## Ga5Fe (space group #140)
PBEsol+DMFT results
theoretical bandgap energy: 0.00 eV

## Sn4Pd3 (space group #12)
r2SCAN results
ΔE_f: -0.43 eV/atom

## TiFeN (space group P4/nmm), spins up-down-up-down
sX-LDA results
theoretical bandgap energy: 0.00 eV

## TiPdGe (space group P-62m), -1% uniaxial strain along [1-100]
r2SCAN results
⟨ε_⊥⟩: 0.357 %